Computed values

RuCp2 adsorbed on amorphous Al2O3 with 7.2 F per nm², molecular adsorption, coverage 0.90 nm⁻² / r2SCAN+rVV10 (remark: not checked against measurements; one small patch, and a learned potential made the glass; the surface is metastable, as it has a lower form) / adsorption energy, negative when adsorption is favourable -1.00 eV
H2O adsorbed on bare anatase TiO2(101), coverage 0.86 per nm², intact / rev-vdW-DF2//r2SCAN+rVV10 / adsorption energy, negative when adsorption is favourable -0.90 eV
CH3CH(CH3)NCHCH3 adsorbed on Si-terminated CoSi2(111) / rev-vdW-DF2 (remark: this method missed its lab check) / surface binding energy of the adsorbate, E_b (negative if bound) -1.26 eV / formation energy taking CH4(g), NH3(g) and H2(g) as reference states 3.26 eV
NH3 adsorbed on α-quartz SiO2(10-10) with 7.6 vicinal silanols per nm², molecular adsorption, coverage 0.76 nm⁻² / rev-vdW-DF2//r2SCAN+rVV10 (remark: the same calculation in r2SCAN+rVV10 missed its lab check) / adsorption energy, negative when adsorption is favourable -0.72 eV
CH3F* on the Si-terminated hexagonal MoSi2(10-11) surface / rev-vdW-DF2 (remark: this method missed its lab check) / surface binding energy of the adsorbate, E_b (negative if bound) -0.24 eV / formation energy taking CH4(g), HF(g) and H2(g) as reference states 0.87 eV
Co(CO)3(NO) on a Si(100)-(2×1) slab whose dimer atoms each carry one H, molecular adsorption, coverage 0.85 nm⁻² / r2SCAN+rVV10 (remark: not checked against measurements; at best metastable, as a reacted form is lower in r2SCAN+rVV10) / adsorption energy, negative when adsorption is favourable -0.32 eV
Si0.5Ge0.5(100)-(2×1) with H-capped dimers (one H per dimer atom) and adsorbed BF3, molecular adsorption, coverage 0.82 nm⁻² / HSE06-D3//r2SCAN+rVV10 (remark: not checked against measurements; one random arrangement of the alloy) / adsorption energy, negative when adsorption is favourable -0.20 eV
SiBr3CH3(ads) on Mo(110) / optB88-vdW//rev-vdW-DF2 (remark: the same calculation in rev-vdW-DF2 missed its lab check) / surface binding energy of the adsorbate, E_b (negative if bound) -1.06 eV / E_form using CH4, SiH4, HBr and H2 gases as references -3.38 eV
Hf(NMe2)4 adsorbed on chlorinated monoclinic HfO2(-111), with 2.3 terminal Cl and 6.9 bridging Cl per nm², coverage 0.76 per nm², intact / rev-vdW-DF2//r2SCAN+rVV10 (remark: not checked against measurements) / adsorption energy, negative when adsorption is favourable -0.62 eV
CH3C(O)NCH2(ads) on Ru(0001) / rev-vdW-DF2 (remark: this method missed its lab check) / surface binding energy of the adsorbate, E_b (negative if bound) -2.92 eV / E_form using CH4, NH3, H2O and H2 gases as references 2.02 eV
HCHO adsorbed on Si-terminated C49-TiSi2(021) (axes a < c < b) / optB88-vdW//rev-vdW-DF2 (remark: the same calculation in rev-vdW-DF2 missed its lab check; the surface itself rearranges) / surface binding energy of the adsorbate, E_b (negative if bound) -1.96 eV / formation energy taking CH4(g), H2O(g) and H2(g) as reference states 0.31 eV
H2 adsorbate on β-phase Si3N4(0001) with 6.0 F and 6.0 NH per nm², molecular adsorption, coverage 0.67 nm⁻² / rev-vdW-DF2//r2SCAN+rVV10 (remark: not checked against measurements) / adsorption energy, negative when adsorption is favourable -0.07 eV
H2S at bare θ-TaN(0001) with Ta termination, molecular adsorption, coverage 1.12 nm⁻² / rev-vdW-DF2 (remark: the same calculation in r2SCAN+rVV10 missed its lab check; the surface is metastable, as it has a lower form; at best metastable, as a reacted form is lower in r2SCAN+rVV10) / adsorption energy, negative when adsorption is favourable -1.57 eV
HCl on Cl-precovered Rh(111) (7.0 Cl/nm²), 1.01 nm² of surface per periodic cell / r2SCAN+rVV10//rev-vdW-DF2 (remark: the same calculation in rev-vdW-DF2 missed its lab check on clean surfaces; the slab's lower magnetic state isn't used) / surface binding energy of the adsorbate, E_b (negative if bound) -0.25 eV
SiF3I(ads) on IrSi(011) (b < a < c setting) with outermost Si layer / rev-vdW-DF2 (remark: this method missed its lab check) / surface binding energy of the adsorbate, E_b (negative if bound) -0.42 eV / E_form using HF, SiH4, HI and H2 gases as references -4.85 eV
Cu(acac)2 adsorbed on Al-terminated θ-CuAl2(001) precovered with 1.1 acac per nm², 1.83 nm² cell, acac: acetylacetonate / r2SCAN+rVV10//rev-vdW-DF2 (remark: the same calculation in rev-vdW-DF2 missed its lab check on clean surfaces; it may split as it lands) / surface binding energy of the adsorbate, E_b (negative if bound) -4.87 eV